Calculated properties

Within CCSD(T)//ωB97X-D3(BJ), the gas-phase dissociative electron attachment e⁻ + MnH(CO)3 → MnH(CO)2⁻ + CO (remark: not checked against measurements; some of this molecule's thresholds have a large triples correction; a ground state's spin is unsure; spin-contaminated) is found to have a 0 K thermochemical limit for the reaction of -0.34 eV.